DFT (r2SCAN) predicts that Pd$_{5}$RhTi$_{6}$ [Immm] has a logarithmic volume derivative of the magnetic moment of 0.99 and a hydrostatic bulk modulus of 170 GPa.
r2SCAN+rVV10 gives NbHBr$_{6}$ [P$\bar{1}$] a niobium electric field gradient (V$_{zz}$) of 11.6 ×10²¹ V/m², a quadrupole asymmetry parameter for niobium of 0.05, a size of the Nb NMR quadrupolar coupling C$_{Q}$ of 90.1 MHz, a highest Nb NQR frequency of 15.0 MHz, a hydrogen electric field gradient (V$_{zz}$) of 0.52 ×10²¹ V/m² and a quadrupole asymmetry parameter for hydrogen of 0.23.
DFT (r2SCAN) gives MoPd3 [I4/mmm] a small-sphere absorption in water over the 400–700 nm range of 6.4 μm²/μm³ and a small-sphere absorption in water over the 700–1350 nm range of 2.9 μm²/μm³.
DFT (r2SCAN) predicts that NpCd$_{2}$CaO$_{6}$ [R3] has a magnetic moment per atom of 0.10 μB/atom.
DFT (r2SCAN) gives GaPdSr [P6$_{3}$/mmc] an electronic density of states at the Fermi level N(E$_{F}$) of 0.61 per eV per atom.
DFT (r2SCAN) gives Rh$_{2}$MgP$_{2}$ [I4/mmm] a bulk modulus K of 168 GPa.
DFT (r2SCAN) gives HfZr2Zn2 [P4/mbm] a logarithmic volume derivative of the magnetic moment of 12.5 and a hydrostatic bulk modulus of 108 GPa.
r2SCAN+rVV10 gives Tl(IO3)3 [R-3] a stiffness matrix element C$_{15}$ of 10.1 GPa.